## Ni2TiSn (space group Fm-3m, No. 225)
DFT (r2SCAN) results
density: 8.45 g/cm^3
decomposition energy (negative if stable): 55 meV atom⁻¹
atomization energy per atom: 4.74 eV/atom
density of states at the Fermi level: 0.58 per eV per atom
measured: density 8.35 g/cm³ (AlCu2Mn type, powder, X-ray density)